Al₃B₃N₅Sb [Cm]
functional: r2SCAN+D3(BJ)
shortest center-to-vertex distance in the Al coordination polyhedron: 1.743 angstrom
longest Al bond length in the first coordination shell: 1.909 angstrom

LaAlSe₂ [Cm]
functional: DFT-HSE06
shortest center-to-vertex distance in the Al coordination polyhedron: 2.431 angstrom
longest Al bond length in the first coordination shell: 2.584 angstrom